compound	system	method	remark	result
β-gallia	(F_O–V_Ga) defect complex, charge 0, spin 1, on the Ga site with 4 O at a mean 1.84 Å and the O site with 3 Ga at a mean 1.91 Å, about C1 symmetry, nucleus: O with 3 Ga at 1.87 to 2.01 Å, 3.18 Å from the atom with the most spin	r2SCAN on HSE06 geometries	the sign means little, as η is near 1	quadrupole coupling eQVzz/h of ¹⁷O -5.05 MHz
corundum (aluminium oxide)	point defect P_i, charge +3, no free-carrier scattering, 1e20 defects/cm³, averaged over directions	HSE06 (partly with r2SCAN force constants) + T-matrix and Boltzmann transport	the same calculation in r2SCAN missed its lab check on dopants that give free carriers; the defect's scattering is probably a little low	lattice thermal conductivity at 300 K (with only the defect's force-constant change, as if it had no mass) 26.4 W/(m K)